Simulation summary

With r2SCAN, we obtain for Sc2Ru5GeB2 (P4/mbm) a density of states at the Fermi level of 0.75 per eV per atom. Calculations on UHf3Se8 (C2/m) with r²SCAN+rVV10 yield a density of states at the Fermi level of 0.26 per eV per atom. With r2SCAN, we obtain for Ir8In (I4/mmm) a density of states at the Fermi level of 1.11 per eV per atom. With r2SCAN, we obtain for Zr3Co2Pd (P4/mmm) a density of states at the Fermi level of 0.68 per eV per atom. With r2SCAN, we obtain for TiRhIrIn (I-4m2) a density of states at the Fermi level of 0.28 per eV per atom. Calculations on La3CoGa10 (Pmmm) with r2SCAN yield a density of states at the Fermi level of 0.33 per eV per atom. Calculations on CaSbS3 (Pnma) with r2SCAN yield a density of states at the Fermi level of 0.21 per eV per atom. With r2SCAN, we obtain for Ce6Pd13Cd4 (Im-3m) a density of states at the Fermi level of 0.41 per eV per atom.